Simulation summary

Compound & Space group & System & Functional & Four-phonon contribution to the total scattering rate of heat-carrying phonons at 300 K (BTE, r2SCAN) [%] & Phonon mean free path at 50% cumulative lattice thermal conductivity at 300 K (BTE, r2SCAN) [nm] \\
\hline
Cd2EuI6 & P-31m, trigonal & temperature: 300 & r2SCAN+rVV10 & 13.2 & 15.6 \\
Sn3Se4 & Pbam, orthorhombic & temperature: 300 & r2SCAN+rVV10 & 12.2 & 10.2 \\
In2Y4N & I4/mmm, tetragonal & temperature: 300 & r²SCAN & 14.6 & 24.3 \\
MoTiN2 & P6_3/mmc, hexagonal & temperature: 300 & r²SCAN & 2.2 & 106.7 \\